Computed values

| formula | symmetry | system | method | remark | isotropic hyperfine parameter a for ¹⁸³W [MHz] |
|---|---|---|---|---|---|
| monoclinic ZrO2 | - | W_{Zr}, charge +1, spin 1/2, about C1 symmetry, nucleus: W with 7 O at 1.91 to 2.24 Å, part of the defect and with the most spin | DD-PBE0 on HSE06 geometries | transition-metal guests' couplings missed their lab check; much of the isotropic part may be the PAW potential's error; the PAW potential made test molecules' isotropic parts too large; the orbital term is left out, and may be large; the isotropic part lacks core polarization | -188 |
| HfZrO4 | Pc | W on Hf's site next to a vacancy of Zr, polar orthorhombic phase, Hf and Zr in alternate (001) planes, charge -3, spin 1/2, about C1 symmetry, nucleus: W with 7 O at 1.77 to 2.50 Å, part of the defect and with the most spin | PBEsol on HSE06 geometries | transition-metal guests' couplings missed their lab check; much of the isotropic part may be the PAW potential's error; the PAW potential made test molecules' isotropic parts too large; the orbital term is left out, and may be large; the isotropic part lacks core polarization | -90.7 |
| monoclinic HfO2 | P2_1/c | W_{Hf}–Zr_{Hf} center, charge 0, spin 1, about C1 symmetry, nucleus: W with 7 O at 2.02 to 2.20 Å, part of the defect and with the most spin | HSE | transition-metal guests' couplings missed their lab check; much of the isotropic part may be the PAW potential's error; the PAW potential made test molecules' isotropic parts too large; the orbital term is left out, and may be large; the isotropic part lacks core polarization; in a test radical the isotropic part was over 25% off the all-electron value | -179 |